DFT results

DFT (r2SCAN) gives GaTi₂V₂Se₈ (gallium titanium vanadium selenide) (No. 44) a Ti NQCC (absolute value) of 11.7 MHz, a highest Ti NQR frequency of 2.49 MHz, a V-site V_zz of -2.56 ×10²¹ V/m², an EFG asymmetry (V) of 0.76, a V NQCC (absolute value) of 3.22 MHz and a highest V NQR frequency of 0.646 MHz.

DFT (r2SCAN) predicts that Sr3AgAu2 (Cmmm) has an intensity reflection coefficient at 450 nm of 39 %, an intensity reflection coefficient at 550 nm of 42 %, an intensity reflection coefficient at 633 nm of 40 % and an intensity reflection coefficient at 650 nm of 41 %.

DFT (r2SCAN) gives Sc4AsTe2S (P2/m) an As-site V_zz of 0.55 ×10²¹ V/m², an EFG asymmetry (As) of 0.18, an As NQCC (absolute value) of 4.16 MHz, a highest As NQR frequency of 2.09 MHz, a S-site V_zz of 0.79 ×10²¹ V/m² and an EFG asymmetry (S) of 0.77.

DFT (r2SCAN) predicts that Ti2Co4GaGe (R-3m) has an electronic density of states at the Fermi level N(E_F) of 0.33 per eV per atom.